Calculated properties

TlMoO4 (space group No. 65) by DFT (LDA) (remark: doubtful: it includes the strain energy of another functional's geometry) → formation energy -1.64 eV/atom
MnAl2SnO6 (space group R3) by DFT-PBEsol → bulk modulus 189 GPa
NiMgC2O6 (space group No. 148) by DFT-r2SCAN → elastic constant C44 64.92 GPa, largest spin moment on one atom 1.699 μB, Poisson's ratio (Hill average) 0.261, longitudinal speed of sound in a polycrystal 7.941 km/s, transverse speed of sound in a polycrystal 4.518 km/s, elastic Debye temperature 716.9 K
RuKO3 (space group No. 148) by MACE-MPA-0 (machine-learned potential) → lowest optical phonon at the zone centre (negative if imaginary) 102.3 cm⁻¹